Calculated properties

Within r2SCAN+rVV10, a-Sb25Se37Te38 (remark: a learned potential made the glass; its conductivities tend to be high) is found to have an amorphous limit of thermal conductivity (Cahill–Pohl) at 300 K of 0.24 W/(m K), a κ_min (Cahill-Pohl, high-T limit) of 0.25 W/(m K), a longitudinal sound speed cL of 2.22 km/s and a vT of 1.18 km/s.
a-Ga24Sb18Se33Te25 was studied in r2SCAN+rVV10 (remark: a learned potential made the glass; its conductivities tend to be high), where its amorphous limit of thermal conductivity (Cahill–Pohl) at 300 K equals 0.30 W/(m K), its κ_min (Cahill-Pohl, high-T limit) equals 0.30 W/(m K), its longitudinal sound speed cL equals 2.54 km/s and its vT equals 1.41 km/s.
a-Hf0.68Si0.32O2 was studied in r2SCAN+rVV10 (remark: a learned potential made the glass), where its amorphous limit of thermal conductivity (Cahill–Pohl) at 300 K equals 0.90 W/(m K), its κ_min (Cahill-Pohl, high-T limit) equals 1.0 W/(m K), its longitudinal sound speed cL equals 4.73 km/s and its vT equals 2.56 km/s.
a-Al2O3-Nb2O5-HfO2 (34.6 mol% Al2O3 and 22.8 mol% Nb2O5, balance HfO2) was studied in r2SCAN+rVV10 (remark: a learned potential made the glass), where its amorphous limit of thermal conductivity (Cahill–Pohl) at 300 K equals 1.0 W/(m K), its κ_min (Cahill-Pohl, high-T limit) equals 1.2 W/(m K), its longitudinal sound speed cL equals 5.45 km/s and its vT equals 2.93 km/s.
Within r2SCAN+rVV10, amorphous Hf91Sc9 oxynitride with 29% N (remark: a learned potential made the glass) is found to have an amorphous limit of thermal conductivity (Cahill–Pohl) at 300 K of 0.93 W/(m K), a κ_min (Cahill-Pohl, high-T limit) of 1.0 W/(m K), a longitudinal sound speed cL of 4.94 km/s and a vT of 2.60 km/s.
Within r2SCAN+rVV10, a-Ge12Se73Si15 (remark: a learned potential made the glass; its conductivities tend to be high) is found to have an amorphous limit of thermal conductivity (Cahill–Pohl) at 300 K of 0.26 W/(m K), a κ_min (Cahill-Pohl, high-T limit) of 0.26 W/(m K), a longitudinal sound speed cL of 2.20 km/s and a vT of 1.18 km/s.
a-SiO2-MgO-Y2O3 (34 mol% MgO and 6.4 mol% Y2O3, balance SiO2) was studied in r2SCAN+rVV10 (remark: a learned potential made the glass), where its amorphous limit of thermal conductivity (Cahill–Pohl) at 300 K equals 1.1 W/(m K), its κ_min (Cahill-Pohl, high-T limit) equals 1.3 W/(m K), its longitudinal sound speed cL equals 6.05 km/s and its vT equals 3.35 km/s.
Within r2SCAN+rVV10, a-Hf0.59Zr0.41OxNy (N/(N+O) = 0.27) (remark: a learned potential made the glass) is found to have an amorphous limit of thermal conductivity (Cahill–Pohl) at 300 K of 0.96 W/(m K), a κ_min (Cahill-Pohl, high-T limit) of 1.1 W/(m K), a longitudinal sound speed cL of 5.20 km/s and a vT of 2.70 km/s.